Simulation summary

PW6B95-D3(BJ)//ωB97X-D3(BJ) gives the gas-phase abstraction Ir(EtCp)(chd) + H → Ir(cyclo[C(CHCH3)CHCHCHCH])(chd) + H2 (chd: 1,3-cyclohexadiene) (remark: the same calculation in ωB97M-V missed its lab check on activation energies) an activation enthalpy at 298 K (from separated reactants, doublet path) of 13.1 kJ/mol.

LDA on PBEsol geometries gives C lattice sites left vacant at random in TiC (#225) (5.8 per 100 lattice sites, or 12% of the C sites) a density of states at the Fermi level of 0.25 states/(eV atom).

rev-vdW-DF2 gives solid Cu(hfac)2 (molecular crystal, space group P-1, 1 formula unit per primitive cell) (remark: this method missed its lab check on differences between like compounds; this functional's sublimation energies depend on the pseudopotentials) a static sublimation energy (no vibrations) of 112.7 kJ/mol, a sublimation enthalpy at 298 K of 107.0 kJ/mol, an energy to separate the crystal into unrelaxed molecules of 116.8 kJ/mol and an energy change of a free molecule on relaxing from its shape in the crystal of -4.1 kJ/mol.

GGA-PBEsol predicts that polar orthorhombic (Pca21) HfO2 with In on 18.8% of the cation sites and compensating vacancies on 4.69% of the O sites (stress-free, one quasi-random Hf26In6O61 cell, lowest unconstrained path found for polarization reversal in 32 formula units) (remark: not checked against measurements) has a switching barrier of 44.3 meV per formula unit.

r²SCAN gives an O atom (bonded to 1 In and 3 Zn; 3.26 Å from the defect) at an O vacancy (charge 0; the missing O was bonded to 1 In, 1 Ga and 1 Zn; nearest metals Ga at 1.4 Å, Zn at 1.5 Å, In at 2.8 Å, Ga at 3.3 Å and Zn at 3.5 Å) in amorphous mixed oxide of indium, gallium and zinc in the atomic proportions 1:1:4 (remark: not checked against measurements; a learned potential made the glass; with the core hole its sign may differ) an initial-state O 1s binding-energy shift (relative to its element's mean in the defect-free film) of -0.07 eV and an initial-state O 1s binding-energy shift (relative to the same atom without the defect) of -0.23 eV.

B2GP-PLYP-D3(BJ)//ωB97X-D3(BJ) gives the gas-phase dissociation TeH(OMe) → Te(OMe) + H (remark: not checked against measurements) a bond dissociation energy at 0 K of 2.51 eV.

r2SCAN + Boltzmann transport with electron-phonon scattering predicts that Au₄Sc (#87) (remark: this method missed its lab check) has a phonon-limited resistivity at 295 K (along a) of 10.9 μΩ cm, a phonon-limited resistivity at 295 K (along c) of 11.1 μΩ cm, a phonon-limited resistivity at 295 K (from the conductivity's mean over directions) of 10.9 μΩ cm and an electron mean free path at 295 K, as ρλ over the phonon-limited resistivity of 15.2 nm.

DD-PBE0 on HSE06 geometries gives the Hᵢ–V_Si complex in diamond cubic Si (#227) (charge 0, spin 1/2, about Cs symmetry, nucleus: Si with 4 Si at 2.36 Å, 3.8 Å from the atom with the most spin) a net spin on the atom (in its Voronoi cell) of 0.037 electrons.

DD-RSH-CAM gives Sb on Nb's site in ferroelectric LiNbO3 (R3c) (remark: this charge state isn't settled) a distance from the Sb atom to its nearest neighbour, O (charge -2) of 2.03 Å and a displacement of the Sb atom from the lattice site (charge -2) of 0.06 Å.

GGA-PBEsol gives the [011]-oriented step edge on the (100) face of Rh (#225) (unreconstructed, one layer high, from the vicinal (3 -1 1) surface with terraces 4.0 Å wide, for the Rh atom with 10 neighbours within 3.20 Å) an outward displacement from the bulk site (normal to the vicinal surface) of 0.04 Å, a mean change in its bond lengths from the bulk of -0.3 % and a centre of its occupied d states (relative to the Fermi level) of -2.74 eV.

ωB97M-V/C-PCM//B3LYP-D4 with no outer waters gives the reaction [Ni(C₆H₄O₂)(H₂O)₄] + C₆H₄O₂²⁻ ⇌ [Ni(C₆H₄O₂)₂(H₂O)₂]²⁻ + 2 H₂O in aqueous solution (ligand, in any protonation state: catecholate) (remark: the same calculation in ωB97M-V/SMD missed its lab check; a structure keeps a stray imaginary mode) a log10 of the binding constant at 25 °C of 21.5.

transition-state theory on ωB97M-V//r2SCAN+rVV10 predicts that the reaction Mo(CO)6 → MoC6O6(NH2)* (in which the surface's Si-N bond parts, with what it took from the surface in brackets) at a full inhibitor layer of 1,2,4-triazole (bound by triazole + NH2* → C2H2N3* + NH3; 3.4 per nm²) on amorphous Si3N4 with 4.3 NH2 and 4.3 NH per nm² (1.16 nm² cell, gas at 10 Pa) (remark: not checked against measurements; its edge-sharing tetrahedra may be unusually reactive; one patch of a glass that a learned potential made; the slab has a lower form; with estimated vibrations) has a log10 of the net rate per site in s⁻¹, ignoring competing reactions (150 °C) of -18.0, a log10 of the net rate per site in s⁻¹, ignoring competing reactions (250 °C) of -14.6 and a log10 of the net rate per site in s⁻¹, ignoring competing reactions (350 °C) of -12.4.

scalar-relativistic r2SCAN gives a neutral Tc atom interacting with a neutral Rh atom in vacuum (lowest electronic state found) an energy of the next electron configuration found above the lowest (0.8 Å apart) of 0.62 eV, an energy of the next electron configuration found above the lowest (0.9 Å apart) of 0.45 eV, an energy of the next electron configuration found above the lowest (1 Å apart) of 0.22 eV, an energy of the next electron configuration found above the lowest (1.1 Å apart) of 0.07 eV, an energy of the next electron configuration found above the lowest (1.2 Å apart) of 0.15 eV and an energy of the next electron configuration found above the lowest (1.4 Å apart) of 0.12 eV.

a mean-field microkinetic model on r2SCAN+rVV10//rev-vdW-DF2 (worse than guessing on published processes) predicts that thermal ALD of CoSi2 on Si-terminated CoSi2(111) from Co2(CO)8, then SiH3N(CH3)2 (doses: 10 Pa for 2 s then 100 Pa for 10 s, with 5 s purges) (remark: this model missed its lab check; growth from the precursor alone may be false; the model has no sink for the precursor's carbon, so any that stays limits growth; saturation is unsure, as dense layers rebuild the surface; no growth of CoSi2, with solid C favoured; that may be false, as this functional puts deposition too far uphill) has a net Co growth per cycle (200 °C) of 0.00 atoms/nm², a net Si growth per cycle (200 °C) of 0.00 atoms/nm², a net Co growth per cycle (300 °C) of 0.11 atoms/nm² and a net Si growth per cycle (300 °C) of 0.23 atoms/nm².

r²SCAN predicts that W interstitial in a-TaC (relaxed from the largest voids, mean over sites) (remark: a learned potential made the glass) has a Bader charge of W (at the easiest hop's saddle) of 0.87 e, a Bader volume of W (at the easiest hop's saddle) of 15.5 Å³, a magnetic moment of W (at the easiest hop's saddle) of 0.0 μB and a distance from W to its nearest atom (at the easiest hop's saddle) of 2.05 Å.

LAK on r2SCAN geometries gives an In atom (bonded to 4 O; 3.83 Å from the defect) at interstitial H (charge -1; as H on metal; nearest metals In at 1.8 Å, In at 2.0 Å, In at 2.5 Å, In at 3.3 Å and In at 3.7 Å) in non-crystalline In₂O₃ (remark: such values missed their lab check, which had only other elements; a learned potential made the glass; usually not the lowest form at this charge) a quadrupole coupling C_Q of ¹¹⁵In of -272 MHz.

ωB97X-D3(BJ) gives gaseous Ru(EtCp)2 (name: bis(ethylcyclopentadienyl)ruthenium) a Hirshfeld charge on the Ru atom of 0.29 e and a Hirshfeld charge on each ethylcyclopentadienyl ligand of -0.15 e.

r2SCAN+rVV10 gives an unsupported 8-cation-layer (101) slab cleaved from ferroelectric o-Hf₀.₅Zr₀.₅O₂ (Pca21) (polar axis c, Hf and Zr in alternate planes, at +3% biaxial strain, with 1 × (OH⁻ added on the positive face and H⁺ added on the negative face) per 39 Å² cell) (remark: not checked against measurements) a spacing between cation layers 1 and 2 (counted from the polarization's positive face) of 1.329 Å, a spacing between cation layers 2 and 3 (counted from the polarization's positive face) of 1.964 Å, a spacing between cation layers 3 and 4 (counted from the polarization's positive face) of 1.713 Å, a spacing between cation layers 4 and 5 (counted from the polarization's positive face) of 1.811 Å, a spacing between cation layers 5 and 6 (counted from the polarization's positive face) of 1.730 Å and a spacing between cation layers 6 and 7 (counted from the polarization's positive face) of 1.881 Å.

LC-ωPBE-D3(BJ)/SMD//B3LYP-D4 gives the aqueous oxidation of the Ge-Si bond of Ge(OSiH3)3-SiH3 (a cluster model of SiGe under its native oxide) by HO2⁻ (3 further explicit waters, etchant at 1 mol/L, multistep oxidation) (remark: this method missed its lab check; in ωB97M-V/SMD it lies below a neighboring minimum, so is no barrier from that side) a Gibbs energy of the third transition state relative to the separated reactants (Ge-Si breaks, 25 °C) of 7.3 kJ/mol.

HSE gives V_O in a-In-Zn-O (In:Zn = 5:1) (mean over sites) (remark: a learned potential made the glass; not checked against measurements; the RPA puts such levels lower in energy; leaves out sites that trap nothing, so probably too deep for the whole film; some of its traps are shallow in r2SCAN, and may ionise in a larger cell) a transition level below conduction band (+2/0) of -0.55 eV, a transition level below conduction band (+2/0, after any downhill hop at each charge) of -0.83 eV and a transition level below conduction band (+2/0, with both charges kept at one site) of -0.33 eV.

ωB97M-V//ωB97X-D3(BJ) predicts that the gas-phase dissociative ionization e⁻ + TiS → Ti + S⁺ + 2 e⁻ (remark: not checked against measurements; a ground state's spin is unsure) has a thermochemical threshold energy at 0 K of 14.76 eV.

r²SCAN predicts that mode I cleavage on (111) in ZnS (#216) (cut between atomic planes 2.34 Å apart, with Zn outermost on one side and S on the other) has a traction (at a rigid opening of 0.15 Å) of 9.42 GPa, a traction (at a rigid opening of 0.3 Å) of 14.2 GPa, a traction (at a rigid opening of 0.45 Å) of 16.4 GPa, a traction (at a rigid opening of 0.6 Å) of 17.1 GPa, a traction (at a rigid opening of 0.8 Å) of 16.6 GPa and a traction (at a rigid opening of 1.05 Å) of 14.9 GPa.

a collision-limit estimate on r2SCAN-D4//PBE0-D3(BJ) gives the gas-phase reaction SnHI3 → SnHI2 + I (remark: not checked against measurements) a log10 of an upper bound on the high-pressure rate constant in s⁻¹ (200 °C) of -7.8, a log10 of an upper bound on the high-pressure rate constant in s⁻¹ (300 °C) of -3.4 and a log10 of an upper bound on the high-pressure rate constant in s⁻¹ (400 °C) of -0.3.

r2SCAN+rVV10 + harmonic transition-state theory on rescaled r2SCAN geometries and vibrations predicts that migration of the oxygen interstitial in TiN (#225) (remark: not checked against measurements; most of the impurity would be trapped at vacancies, so a measured diffusivity would be lower) has a log10 of the diffusivity in m²/s (100 °C) of -23.4, a log10 of the diffusivity in m²/s (400 °C) of -15.6, a log10 of the diffusivity in m²/s (800 °C) of -12.0, an activation energy of diffusion (Arrhenius slope at 400 °C) of 1.30 eV and a log10 of the diffusion prefactor D0 in m²/s (400 °C) of -5.9.

LAK on r2SCAN geometries gives an O atom (bonded to 3 Ga at 1.85 to 1.86 Å) in amorphous InGaZnO4 of low density (5.24 g/cm³) (defect-free, quenched sample 3) (remark: such values missed their lab check; a learned potential made the glass) a quadrupole coupling C_Q of ¹⁷O of 4.90 MHz.

rev-vdW-DF2//r2SCAN+rVV10 gives the reaction HCl(g) → HCl(surface, split or whole) on rearranged form of bare monoclinic HfO2(001), after adsorbing 2.8 HCl per nm² (1.05 nm² cell) (remark: not checked against measurements) a mean reaction energy (from zero up to this coverage) of -1.92 eV and a mean reaction energy (from 0.9 per nm² up to this coverage) of -1.56 eV.

a collision-limit estimate on CCSD(T)//PBE0-D3(BJ) gives the gas-phase reaction GeHBr3 → GeBr3 + H (remark: not checked against measurements) a log10 of an upper bound on the high-pressure rate constant in s⁻¹ (200 °C) of -18.7, a log10 of an upper bound on the high-pressure rate constant in s⁻¹ (300 °C) of -12.5 and a log10 of an upper bound on the high-pressure rate constant in s⁻¹ (400 °C) of -8.1.

RPBE on rescaled rev-vdW-DF2 geometries gives oxygen diffusion from below toward the θ-CuAl₂(001) surface with Al termination (the most weakly bound atom of an adsorbed layer of 9.6 O atoms/nm² (7 per cell), with the others left on the surface, from its most stable site up to 2.15 Å deep to that on the surface) (remark: not checked against measurements; the layer reconstructs the surface, and other reconstructions may be lower; a host atom moved far off its site; a whole plane shifted sideways, so it may depend on the slab's size) an overall barrier (without zero-point energy) of 0.74 eV.

binary-encounter-Bethe (BEB) theory on Hartree-Fock orbitals with an ωB97M-V threshold gives gaseous GeMe(OH)3 (name: trihydroxy(methyl)germane) (remark: not checked against measurements) a total electron-impact ionization cross section at 100 eV of 10.5 Å², a total electron-impact ionization cross section at 200 eV of 8.80 Å², a total electron-impact ionization cross section at 500 eV of 5.38 Å² and a total electron-impact ionization cross section at 1000 eV of 3.32 Å².

HSE06-D3(BJ)//r2SCAN+rVV10 predicts that a neutral Al atom on Si's site in Si(111):H (1.15 nm² cell) (remark: r2SCAN+rVV10 missed its lab check) has a segregation energy from the eighth atomic layer to the top atomic layer (negative if favourable) of 0.09 eV, a segregation energy from the eighth atomic layer to the second atomic layer (negative if favourable) of 0.10 eV, a segregation energy from the eighth atomic layer to the third atomic layer (negative if favourable) of -0.04 eV, a segregation energy from the eighth atomic layer to the fourth atomic layer (negative if favourable) of 0.00 eV and a segregation energy from the eighth atomic layer to the top atomic layer, with that site's H gone to the gas as ½ H2 (negative if favourable) of -0.17 eV.

r2SCAN+rVV10 predicts that wurtzite ZnO with Li on 16.7% of the cation sites and Y on 16.7% of the cation sites (stress-free, one quasi-random Zn32Li8Y8O48 cell, single domain) (remark: not checked against measurements) has an elastic constant C11 of 148 GPa, an elastic constant C12 of 104 GPa, an elastic constant C13 of 89 GPa, an elastic constant C33 of 154 GPa and an elastic constant C44 of 37 GPa.

harmonic transition-state theory on r2SCAN+rVV10//rev-vdW-DF2 predicts that the reaction Ti(cyclo[CCHCHCHCH])(CH3)2(Cp)* → Ti(CH3)2(Cp)* + cyclo[CCHCHCHCH]* on Si-terminated C54-TiSi2(111) (remark: the same calculation in rev-vdW-DF2 missed its lab check on barriers; the surface itself rearranges; the path may rise further; only an estimate, as no saddle converged) has a log10 of the backward rate constant in s⁻¹ (300 °C, per site at unit coverages) of 8.7.